CdTe in F-43m, in shear on (110) along [1-10], other stresses relaxed; DFT (PBEsol); τ_true at shear strain γ = 21% 1.50 GPa; τ_true at shear strain γ = 24.5% 1.65 GPa; τ_true at shear strain γ = 28% 1.78 GPa; τ_true at shear strain γ = 31.5% 1.89 GPa; τ_true at shear strain γ = 35% 2.00 GPa; τ_true at shear strain γ = 38.5% 2.12 GPa
tantalum trialuminide (TaAl3) in I4/mmm, No. 139, tI8 D0₂₂, shear loading on (001) toward [110], all other stresses relaxed; DFT (PBEsol); τ_true at shear strain γ = 1.4% 1.54 GPa; τ_true at shear strain γ = 3.5% 3.82 GPa; τ_true at shear strain γ = 7% 7.46 GPa; τ_true at shear strain γ = 10.5% 10.8 GPa; τ_true at shear strain γ = 14% 13.6 GPa; τ_true at shear strain γ = 17.5% 15.4 GPa
Ni2Si in Pnma, Co2Si-type structure, axes b < a < c, in shear on (010) along [100], other stresses relaxed; DFT (PBEsol); τ_true at shear strain γ = 1.4% 1.06 GPa; τ_true at shear strain γ = 3.5% 2.55 GPa; τ_true at shear strain γ = 7% 4.62 GPa; τ_true at shear strain γ = 10.5% 5.84 GPa; τ_true at shear strain γ = 14% 6.15 GPa; τ_true at shear strain γ = 17.5% 6.32 GPa
zinc selenide (ZnSe) in F-43m, No. 216, (111)[11-2] shear loading, all other σ_ij = 0; DFT (PBEsol); τ_true at shear strain γ = 1.4% 0.29 GPa; τ_true at shear strain γ = 3.5% 0.73 GPa; τ_true at shear strain γ = 7% 1.36 GPa; τ_true at shear strain γ = 10.5% 1.91 GPa; τ_true at shear strain γ = 14% 2.37 GPa; τ_true at shear strain γ = 17.5% 2.75 GPa
nickel monoaluminide (NiAl) in Pm-3m, No. 221, (112)[11-1] shear loading, all other σ_ij = 0; RPBE (remark: past the first instability in r2SCAN); τ_true at shear strain γ = 35% 13.4 GPa
InP in F-43m, ordered alloy with Al on 1 of 8 In sites, neutral In7AlP8 cell of symmetry F-43m, in shear on (111) along [11-2], other stresses relaxed; RPBE; τ_true at shear strain γ = 21% 3.68 GPa; τ_true at shear strain γ = 24.5% 4.00 GPa; τ_true at shear strain γ = 28% 4.25 GPa; τ_true at shear strain γ = 31.5% 4.43 GPa; τ_true at shear strain γ = 35% 4.55 GPa; τ_true at shear strain γ = 38.5% 4.56 GPa
RuSi in Pm-3m, under a constant hydrostatic tension of 2 GPa, in shear on (110) along [001], other stresses relaxed, stress and strain counted from the hydrostatic state; DFT (r2SCAN) (remark: past the first instability in r2SCAN); τ_true at shear strain γ = 14% 12.3 GPa; τ_true at shear strain γ = 17.5% 14.5 GPa; τ_true at shear strain γ = 21% 15.7 GPa; τ_true at shear strain γ = 24.5% 16.2 GPa; τ_true at shear strain γ = 28% 16.3 GPa; τ_true at shear strain γ = 31.5% 16.2 GPa